Calculated properties

Crystal, Space group, System, Functional, Remark, Result
the gas-phase reaction GaF2 → GaF + F, -, -, a collision-limit estimate on ωB97M-V//PBE0-D3(BJ), not checked against measurements, upper bound on log10(k∞/s⁻¹) at 200 °C -14.8; upper bound on log10(k∞/s⁻¹) at 300 °C -9.5; upper bound on log10(k∞/s⁻¹) at 400 °C -5.7
GaP, -, "La incorporated on the Ga sublattice, neutral point defects, number density 1·10²⁰ cm⁻³", HSE06 (partly with r²SCAN force constants) + T-matrix and Boltzmann transport, "the same calculation in r2SCAN missed its lab check; from a small supercell, whose images affect the defect strongly", "lattice thermal conductivity κ_L at 300 K in the mass-only approximation for defect scattering 50.8 W/m·K; κ_L (300 K, defect IFC perturbation only) 31.5 W/m·K"
gaseous WF(OH), -, name: fluoro(hydroxo)tungsten, ωB97M-V//ωB97X-D3(BJ), "the singlet is spin-contaminated, so the true gap is probably about twice this; a ground state's spin is unsure", electronic energy of the singlet state with respect to the triplet state 0.35 eV
substitutional Zn at the Si site 4.4 Å below the Co/Si-terminated CoSi(100) surface, -, -, rev-vdW-DF2, -, height h of Zn above the top atoms of the bare surface -4.39 Å; Zn off-centering distance 0.01 Å; r(Zn–nearest Co) 2.41 Å; r(Zn–nearest Si) 2.69 Å; Bader charge on Zn 0.24 e; largest host-lattice atomic displacement u_max 0.11 Å
the gas-phase reaction PH2(OSiMe3) → PH2 + OSiMe3, -, -, a collision-limit estimate on ωB97M(2)//PBE0-D3(BJ), not checked against measurements, upper bound on log10(k∞/s⁻¹) at 200 °C -24.6; upper bound on log10(k∞/s⁻¹) at 300 °C -17.1; upper bound on log10(k∞/s⁻¹) at 400 °C -11.8
a bilayer of GaSe-type In2SSe (Se-In-In-S from the bottom) on InSe with its upper layer shifted 5/12 of the cell's long diagonal from AbbA AccA stacking, -, "sites lettered from the bottom, anions in capitals, strained to a common lattice, AbbA BaaB is at 1/3", r²SCAN+rVV10, not checked against measurements, "energy relative to AbbA BaaB stacking 9.56 meV per unit cell; van der Waals gap (distance between facing atomic planes) 3.231 Å; Δφ (electrostatic potential in vacuum, above minus below) -175.0 mV"
"12.5% Ce-substituted polar orthorhombic ZrO₂ (space group Pca21), clustered dopant configuration", -, "Zr₂₈Ce₄O₆₄ simulation cell under stress-free conditions, homogeneous 180° switching with the roles of the ferroelectric and spacer layers reversed", DFT (PBEsol), not checked against measurements, "ferroelectric switching barrier 19.7 meV per formula unit; relative energy of the reversed state (initial state = 0, dopants not redistributed) 6.8 meV per formula unit; half the switched polarization along c 45.8 μC/cm²"
otherwise hydrogen-covered silicon (110) face, -, "band of the antisymmetric deformation of SiH3 bonded to Si (2 modes per cell) at the reacting site after the step SiH4(g) → SiH3* + H* (at two bonded surface atoms (bare Si and bare Si)), simulation cell of 1.3 nm²", rev-vdW-DF2, not checked against measurements; the product may have lower forms, IR intensity per cell with the field normal to the surface 3.1 km/mol
Σ13 (431)[-111] symmetric tilt grain boundary in CsCl-type NiAl, -, -, DFT (r2SCAN), not checked against measurements, "excess energy of the grain boundary per unit area 1.214 J/m^2; excess volume per area, ΔV/A 0.24 Å"
the reaction Ni(dmap)2* → Ni(CH3N(CH2)CH2CH(CH3)O)(dmap)* + H* on Ni-terminated δ-Ni2Si(100) (axes b < a < c), -, dmap: 1-dimethylamino-2-propoxide, harmonic transition-state theory on RPBE//rev-vdW-DF2, -, "log10 k_fwd (s⁻¹) at 200 °C 1.2; log10 k_fwd (s⁻¹) at 300 °C 3.3; log10 k_fwd (s⁻¹) at 400 °C 4.7; log10 of the reverse rate constant in s⁻¹ at 300 °C, per site at unit coverages 2.8; log10 of the reactive sticking probability at 300 °C -12.7"
Sn_5 on bare β-Mo₂N-type tetragonal W₂N(001), -, "lowest-energy geometry found, no chemical reaction with the support", r²SCAN+rVV10, "this method missed its lab check; the slab's magnetism may be an artefact; the surface is metastable, as it has a lower form; the flat form isn't level", "−E_form per atom of the adsorbed cluster, relative to isolated adatoms (positive = stable) -0.30 eV; E_detach (one atom to an isolated adatom) -0.23 eV; average binding energy per atom of the supported cluster, free-atom reference (positive = bound) 4.65 eV; energy required to break up into separate 3- and 2-atom clusters on the surface 0.64 eV"
ZnInGaO4, R3m, "Na on Zn's site, ordered model, charge -1, no free-carrier scattering, averaged over directions", HSE06 (partly with r²SCAN force constants) + T-matrix and Boltzmann transport, "the same calculation in r2SCAN missed its lab check on dopants that give free carriers; the defect's scattering is probably a little low; the change in the bonds probably reaches beyond the atoms calculated; the real, disordered material conducts heat much less well", defect concentration at which κ_latt(300 K) is 10% below its defect-free value 1.3e+20 cm^-3
CHCHC(ads) → C₂H₂(ads) + C(ads) on mixed-terminated (Ni/Si) NiSi(111), -, -, r²SCAN+rVV10//rev-vdW-DF2, the same calculation in rev-vdW-DF2 missed its lab check; the surface itself rearranges; a much lower path may exist, activation energy from the adsorbed reactant 1.86 eV
Si2ON2, Cmc21, interstitial Ti, hybrid DFT (HSE06), a lower state may be missing; the carriers may be the host's own; a charge may not be stable; this method missed its lab check, lower limit of the stable charge states -3 e
nitrogen on the oxygen site near the interface of a-Al₂O₃ on a-InGaZnO₄, -, 0.2 angstroms inside the InGaZnO₄ (amorphous) from interface 1, HISS, one site in one model; a metastable level in HSE06; the glass itself may hold the carrier; includes a wider rearrangement of the stack; the same calculation in HSE06 missed its lab check, Fermi level above the amorphous InGaZnO₄ VBM at which charge states +2 and +1 have equal formation energy 3.40 eV
GaSb, -, "Si incorporated on the Ga sublattice, in the q = +1 charge state", hybrid DFT (HSE06), -, onsite force constant Φ_ii of the silicon atom along any direction 10.3 eV/Å²
aqueous-phase hydrolysis of the Si-O linkage by water in the Si(OSiH₃)₂(OH)-OSiH₃ cluster representing SiO₂, -, associative reaction in pure water with 3 more waters included explicitly, ωB97M-V/SMD//B3LYP-D4, this method missed its lab check, "gas-phase electronic energy term in the Gibbs free energy barrier ΔG‡ at 25 °C 12.5 kJ mol⁻¹; continuum solvation contribution to the Gibbs energy of activation at 25 °C -2.2 kJ mol⁻¹; contribution of the zero-point energy change to the free energy of activation at 25 °C 15.3 kJ mol⁻¹; finite-temperature enthalpy correction to the Gibbs free energy barrier (without ZPVE) at 25 °C -7.0 kJ mol⁻¹; ΔG‡ − ΔH‡ at 25 °C (entropic term, −TΔS‡) 63.5 kJ mol⁻¹"
R3m-phase InGaZnO₄ doped on the Zn site at Sb/(Sb + Zn) = 11.1 at.% (1.4×10²¹ Sb atoms/cm³), -, "crystalline, Ga and Zn in distinct layers, ordered neutral dopants, lattice constants fixed at pristine r2SCAN values, SOC neglected", HSE06 on r²SCAN geometries, not checked against measurements, E_F − E_C (undoped host with the same number of electrons in jellium) 1.374 eV
"hydroxylated anatase TiO2(001), with 4.7 terminal OH per nm²", -, "etch step *Ti + *OH + HF(g) + HF(g) → *Ti-F + HF(g) + H2O(g) (HF turning OH into H2O, with a second HF as the proton's relay), 1.28 nm² cell", r²SCAN+rVV10, not checked against measurements; other bonds change too, "ΔE_r from isolated reactants to desorbed products -0.39 eV; energy of the adsorbed products relative to the separated reactants, before desorption -1.32 eV; energy to desorb both gaseous products 0.93 eV"
clean Rh(111), -, "C atom (in C4O4W; bonded to O and W; one of 3 alike) of reacted W(CO)6 (split into C4O4W (on Rh) and 2 × CO (on Rh)), areal coverage of 1.01 per square nanometer", r²SCAN on r²SCAN+rVV10 geometries, other products may be lower, Bader atomic charge q(C) in the electronic ground state 0.87 e; atoms-in-molecules (AIM) charge on C with the core vacancy present and its charge counted 0.22 e; adsorbate's uptake of Bader electrons in response to core ionisation (overstates the charge transfer) 0.94; CLS_max − CLS_min for C 1s over like atoms (initial state) 0.22 eV
Si dangling bond (three O back bonds) near the interface of SiO₂ with the polar faces of 4H-SiC, -, "4.6 Å into the amorphous SiO2 from interface 1, the Si face, (0001), of 4H-SiC against SiO2, total charge 0, reaction: Si• + H2O → Si-OH + H", HISS, one path at one site in one model; not checked against measurements, initial-state energy relative to the isolated neutral dangling bond and gas-phase H₂O -0.08 eV; energy of the final state with respect to the neutral dangling bond plus free H₂O -0.68 eV
amorphous-phase HfF₄, -, "reaction Hf* + 4 F* + 2 HCOOH(g) → Hf vacancy + HfF2(HCOO)2(g) + 2 HF(g) at a top Hf atom (originally bonded to 6 F), cell area 1.39 nm²", RPBE//r²SCAN+rVV10, r2SCAN+rVV10 missed its lab check on which materials etch; one site of one small amorphous model, energy change of the overall reaction per etched atom 1.50 eV
reaction Al(iPr-amd)I2* → Al(iPr-amd)I* + I* on Al/Co-terminated CoAl(110), -, "iPr-amd: N,N'-diisopropylacetamidinate", harmonic transition-state theory on r²SCAN+rVV10//rev-vdW-DF2, the same calculation in rev-vdW-DF2 missed its lab check on barriers; the program warned about an electronic state; the slab's lower magnetic state isn't used, log10 of the reactive sticking probability at 300 °C 0.0
added K atom in a-Ti₄₂C₁₇N₄₁, -, "relaxation started from the biggest holes in the network, averaged over sites", PBEsol on r²SCAN geometries, the same calculation in r2SCAN missed its lab check; a learned potential made the glass; single hops understate the barrier to diffusion, lowest barrier for a single hop 1.00 eV; solution energy at the transition state of the lowest-barrier hop (bulk K reference) 1.81 eV